First-principles data

At the DFT-r2SCAN level, monoclinic Al7Pt4La3 (space group C2/m) shows a 5d-projected local density of states at the Fermi level per eV per lanthanum atom of 0.72, a 4f-projected local density of states at the Fermi level per eV per lanthanum atom of 0.079, a 5d-projected local density of states at the Fermi level per eV per platinum atom of 0.18 and a 3p-projected local density of states at the Fermi level per eV per aluminum atom of 0.40.
According to DFT-r2SCAN, cubic ZnBi3Ba4O12 (space group Im-3m) has a C11 of 216 GPa, a C12 of 74.8 GPa and a C44 of 69.2 GPa.
According to DFT-HSE06, orthorhombic NiCuSbS4 (space group Imma) has a theoretical band gap of 0.67 eV.
According to r2SCAN+rVV10, the 121Sb Mössbauer spectrum of monoclinic AgSrSbTe3 (space group P21/m) has a Sb Mössbauer shift δ (w.r.t. InSb) of -7.12 mm/s, an e²qQ for Sb of 2.66 mm/s, an EFG tensor eigenvalue Vzz for Sb of -6.08 ×10²¹ V/m² and a η of the EFG at Sb of 0.12.
According to DFT-HSE06, monoclinic SnRh3Te5 (space group P2/m) has a theoretical Eg^SOC of 0.00 eV.
At the DFT-r2SCAN level, tetragonal IrCo4 (space group I4/m) shows a C11 of 329 GPa, a C12 of 149 GPa, a C13 of 180 GPa, a C33 of 283 GPa, a C44 of 154 GPa and a C66 of 115 GPa.
According to DFT-r2SCAN, Ca5YZn6 (space group Cmmm) has a 3d-projected local density of states at the Fermi level per eV per calcium atom of 0.59, a 4d-projected local density of states at the Fermi level per eV per yttrium atom of 1.03 and a 3d-projected local density of states at the Fermi level per eV per zinc atom of 0.006.
According to DFT-HSE06, trigonal Au2Mg2Ca3P4 (space group P-3m1) has a theoretical min. direct gap of 0.15 eV, a theoretical Eg^SOC of 0.16 eV and a theoretical minimum vertical band gap in the presence of SOC of 0.16 eV.
According to DFT-HSE06, trigonal Mn2TlRb3Cl9 (space group P-3m1) has a highest Mn on-site moment magnitude within atom-centered spheres of 4.38 μB and a highest Tl on-site moment magnitude within atom-centered spheres of 0.24 μB.
At the DFT-r2SCAN level, orthorhombic Zn4Ni4La3 (space group Immm) shows an occupation n_3d per Zn atom of 9.9 and a zinc 3d band centre (filled states only, Fermi level at zero) of -7.30 eV.
According to DFT-r2SCAN, cubic Al2NiTa3N (space group Fd-3m) has a density of states at the Fermi energy including spin-orbit interaction of 0.40 per eV per atom and a cohesive energy per atom with spin-orbit coupling (SOC) of 6.37 eV/atom.
At the DFT-r2SCAN level, rhombohedral Al3RuSc2 (space group R-3m) shows a Bader partial charge averaged over Sc sites of 1.48 e, a Bader partial charge averaged over Ru sites of -3.63 e and a Bader partial charge averaged over Al sites of 0.23 e.
According to DFT-r2SCAN, tetragonal Ga8CoLu2 (space group P4/mmm) has a Drude plasma energy ħΩ_p of 5.19 eV, a Fermi-surface rms average of vF of 7.40 ×10⁵ m/s, a resistivity–mean free path product (ρλ) of 14.4 ×10⁻¹⁶ Ω m², a minimum plasma frequency of 3.54 eV, a maximum plasma frequency of 5.84 eV and a resistivity–mean free path product along the best axis of 11.7 ×10⁻¹⁶ Ω m².
According to DFT-r2SCAN, tetragonal Fe2ScB2 (space group I4/mmm) has a m(Sc) of -0.08 μB, a m(Fe) of 1.91 μB and a m(B) of -0.09 μB.
According to r2SCAN+rVV10, C10H8N2S2 (space group C2221) has a minimum carbon–hydrogen bond distance d_min of 1.08 angstrom, a minimum carbon–nitrogen bond distance d_min of 1.34 angstrom, a nearest-neighbour C–C distance of 1.39 angstrom and a minimum carbon–sulfur bond distance d_min of 1.77 angstrom.
At the DFT-r2SCAN level, Ti5Rh3 (space group Im-3m) shows a Bader partial charge averaged over Ti sites of 1.08 e and a Bader partial charge averaged over Rh sites of -1.79 e.
According to DFT-r2SCAN, BaPd4Ga4 (space group I4/m) has a 5d-projected local density of states at the Fermi level per eV per barium atom of 0.38, a 4d-projected local density of states at the Fermi level per eV per palladium atom of 0.18, a 4s-projected local density of states at the Fermi level per eV per gallium atom of 0.056 and a 4p-projected local density of states at the Fermi level per eV per gallium atom of 0.29.
According to DFT-r2SCAN, tetragonal Pd6ZrMg (space group P4/mmm) has an interband ε2 at 3 eV of 17 and an interband ε2 at 5 eV of 6.2.
According to r2SCAN+rVV10, tetragonal YbCa2SrSb2O (space group I4mm) has a 2p-projected local density of states at the Fermi level per eV per oxygen atom of 0.001.
According to r2SCAN+rVV10, orthorhombic PdLa2As (space group Cmcm) has a nearest-neighbour Pd–Pd distance of 2.87 angstrom and a minimum lanthanum–arsenic bond distance d_min of 2.97 angstrom.
At the r2SCAN shifted to the HSE06 gap level, orthorhombic InLaOSe2 (space group Aem2) shows an index of refraction along a at a wavelength of 589 nm of 3.06, a refractive index along the b axis at 589 nm of 2.97 and a refractive index along the c axis at 589 nm of 2.90.
According to DFT-r2SCAN, orthorhombic CoCrP (space group Pnma) has a mean Cr Bader volume of 9.7 Å3, a mean Co Bader volume of 10.4 Å3 and a mean P Bader volume of 14.3 Å3.
According to DFT-HSE06, SnNb4Se8 (space group C2/m) has a theoretical Eg^SOC of 0.00 eV.
At the r2SCAN+rVV10 level, monoclinic SnAl2BaS6 (space group C2/c) shows an occupation n_3p per S atom of 4.8 and a S 3p-band center vs. VBM (occupied states) of -1.93 eV.
According to DFT-r2SCAN, the 119Sn Mössbauer spectrum of orthorhombic Sn6FeSc2 (space group Cmmm) has a mean IS (vs. CaSnO3 or SnO2) of 2.08 mm/s.
According to DFT-r2SCAN, Li6CrF12 (space group R-3) has a mn* parallel to the (001) plane of 39 mₑ and a me*[001] of 48 mₑ.
At the DFT-r2SCAN level, tetragonal Al4Co5Cr (space group P4/mmm) (remark: metallic, and in good metals electrons carry most of the heat) shows a K/G of 1.59, a speed of sound (longitudinal) of 7.38 km/s, a shear wave velocity of 4.32 km/s, a mean sound speed of 4.79 km/s, a Debye temperature (ΘD) of 634 K and a κph,min of 1.8 W/(m·K).
At the r2SCAN+U level, tetragonal FeMgSi4O10 (space group P4/ncc) shows a magnetisation μ0M of 0.24 T.
At the DFT-r2SCAN level, orthorhombic AlNi4Ge (space group Pmc21) shows an unscreened free-electron (Drude) plasma energy of 2.94 eV, a minimum principal-axis bare plasma energy ħω_p,min of 2.40 eV, a lowest bulk plasmon energy of 19.12 eV, a plasmonic figure of merit −ε′/ε″ at 633 nm of 0.36, a fraction of incident sunlight absorbed by an opaque specimen of 39 % and a fraction of daylight transmitted by a 10-nm-thick film of 30 %.
At the DFT-r2SCAN level, tetragonal Bi3Pd4Sr2As (space group P-4m2) shows an unscreened free-electron (Drude) plasma energy of 3.85 eV, a minimum principal-axis bare plasma energy ħω_p,min of 1.77 eV, a lowest bulk plasmon energy of 10.99 eV, a plasmonic figure of merit −ε′/ε″ at 633 nm of 0.75, a fraction of incident sunlight absorbed by an opaque specimen of 40 % and a fraction of daylight transmitted by a 10-nm-thick film of 54 %.
According to r2SCAN+rVV10, monoclinic La4GeSbTe2 (space group P2/m) has a DOS at the Fermi level of 0.29 per eV per atom.
At the DFT-r2SCAN level, monoclinic Bi2Ag2BaO6 (space group C2/m) shows an occupation n_6p per Bi atom of 1.2, a bismuth 6p band centre (filled states only, Fermi level at zero) of -4.74 eV, an occupation n_2p per O atom of 5.0 and an oxygen 2p band centre (filled states only, Fermi level at zero) of -3.26 eV.